compound; space group; case; functional; remark; result
pre-reactive complex for gas-phase ligand exchange between NbBr5 and Al(CH3)2Cl to form NbBr4Cl and Al(CH3)2Br; -; in the singlet electronic state; ωB97X-D3(BJ); -; "entropy minus the summed entropies of the isolated reactants, all at 1 bar and 298 K -169.8 J/(mol K); total Hirshfeld charge of the reactant 1 fragment 0.29 e"
wurtzite AlN co-doped with Zn (8.33% of cation sites) and Hf (8.33% of cation sites); -; (0001) film, equibiaxial strain -2%, one SQS realization, cell contents Al40Zn4Hf4N48; DFT-r2SCAN; the same calculation in r2SCAN+rVV10 missed its lab check; piezoelectric coupling coefficient k_t^2 4.8 %
a parallel bilayer of BN midway between Ab Bc and Ab Ca stacking; -; under a vertical pressure of 0.5 GPa, sites lettered from the bottom, anions in capitals; HSE06-D3(BJ) on r²SCAN+rVV10 geometries; "not checked against measurements; sensitive to the layer spacing, which this method didn't relax"; energy (enthalpy) relative to Ab Bc stacking 4.21 meV per unit cell
CH2C(C)CCHCHC(C)CCHO* → CCHCHC(C)CCHO* + CH2CC* on Ru(0001); -; -; r²SCAN+rVV10//rev-vdW-DF2; not checked against measurements; reaction energy for separately adsorbed reactants and products -0.29 eV
HfCp(NMe2)3 adsorbed on bare RuAl(110); -; coverage 1.00 per nm², reacted: split into HfC11H22N3 (on Al and Ru) and H (on Ru), 4 Hf-C and 1 C-H bonds opened; r²SCAN+rVV10; "this method missed its lab check; other products may be lower"; reactive adsorption energy from the gas (negative if exothermic) -3.31 eV
In2O3 (amorphous); -; "O atom (bonded to 3 In; 2.22 Å from the defect) at interstitial H (charge +1; as a hydroxyl; nearest metals In at 2.6 Å, In at 2.8 Å, In at 2.9 Å, In at 3.2 Å and In at 3.3 Å)"; LAK on r²SCAN geometries; "such values missed their lab check; a learned potential made the glass"; ¹⁷O C_Q 3.61 MHz
the gas-phase dissociative electron attachment e⁻ + GaH2(NEtMe) → GaH2⁻ + NEtMe; -; -; ωB97M-V//ωB97X-D3(BJ); not checked against measurements; thermochemical threshold E_th(0 K) 2.18 eV
diamond cubic Si; Fd-3m; As_{Si}-V_{Si} associate, charge 0, spin 1/2, about Cs symmetry, nucleus: Si with 4 Si at 2.36 Å, 5.92 Å from the atom with the most spin, mean of 2 alike; DFT-HSE06; the isotropic part lacks core polarization; "²⁹Si principal hyperfine coupling constant (smallest in magnitude) -9.27 MHz; ²⁹Si hyperfine parameter A_2 (principal values ordered by magnitude) -9.69 MHz; ²⁹Si HF tensor principal value A_ii (largest in magnitude) -15.3 MHz"
Y-doped m-ZrO2 (P21/c, 12.5% cation substitution, charge-compensating vacancies at 3.12% of O sites, dopants sequentially filling neighboring cation planes normal to the polar-phase b axis); -; variable-cell relaxation to zero stress, Zr28Y4O62 supercell; r²SCAN+rVV10; -; "direction-averaged clamped-strain static permittivity 19.3; mean electronic dielectric constant 4.72; lowest principal static κ at fixed strain 16.6; intermediate principal low-frequency dielectric constant at constant strain, ionic plus electronic 20.4; largest principal static ε_r at constant strain 21.0"
GaN (wurtzite), Gd content 16.7% of cation sites; -; (0001) film, equibiaxial strain +2%, one SQS realization, cell contents Ga40Gd8N48; r²SCAN+rVV10; not checked against measurements; "ε_11^S (static, ⊥ c) 11.43; low-frequency dielectric constant for E ∥ c, clamped cell 13.35"
bare Cu(111) surface; -; ordered monolayer of the thiol C2H6S (R-SH → RS* + ½ H2, R = ethyl), 3.64 × 10¹⁴ molecules/cm², 1 per cell; rev-vdW-DF2; "this kind of calculation missed its lab check; without the metal adatoms that real thiolates bind"; film thickness from the topmost atom of the uncoated substrate to the topmost atom of the monolayer, ignoring hydrogen 3.5 Å
bare (-111) surface of monoclinic HfO2; -; N atom (bonded to 2 C and Si, and to Hf of the surface) of intact adsorbed SiMe3(NMe2), θ = 0.76 nm⁻²; HSE06 ΔSCF on r²SCAN+rVV10 geometries; not checked against measurements; N 1s CLS (reference: N bonded to 2 C and 1 Si in gaseous TMSDMA) 0.68 eV